Simulation summary

compound & space group & system & functional & 50% thermal conductivity accumulation frequency at 100 nm grain size [cm^-1] & 90% thermal conductivity accumulation frequency at 100 nm grain size [cm^-1] \\
\hline
SrZnCl4 & #88 & temperature: 300 K & r²SCAN+rVV10 & 46 & 132 \\
Pr(SO4)Cl & #14 & temperature: 300 K & r2SCAN & 54 & 215 \\
Rb10SrSn12 & #217 & temperature: 300 K & r2SCAN & 18 & 52 \\
Ag2ZnSnTe4 & #82 & temperature: 300 K & r²SCAN+rVV10 & 27 & 72 \\
monoclinic AlNbO4 & C2/m & at 300 K & r2SCAN & 110 & 307 \\
sigma-Ni2P2O7 & #14 & temperature: 600 K & r²SCAN+U & 80 & 330 \\
Cu2HgSiTe3Se & #8 & temperature: 300 K & r²SCAN+rVV10 & 43 & 95 \\
Ba3SrSn2 & #72 & temperature: 300 K & r2SCAN & 39 & 110 \\
FeCrTeO6 & #102 & temperature: 600 K & r²SCAN+U & 112 & 274 \\
huntite-type GdAl3(BO3)4 & - & temperature: 600 K & r2SCAN & 138 & 354 \\
CaMnSn & #129 & temperature: 300 K & r2SCAN & 65 & 160 \\
BaGaSnH & #156 & temperature: 600 K & r2SCAN & 62 & 97 \\
CsDyMo2O8 & P2/c & at 600 K & r2SCAN & 92 & 806 \\
Mo9Se11 & #176 & temperature: 300 K & r2SCAN & 32 & 62 \\
LaMg2VN4 & #31 & temperature: 300 K & r2SCAN & 73 & 281 \\
Zn2GeO4 & #91 & temperature: 300 K & r2SCAN & 73 & 187 \\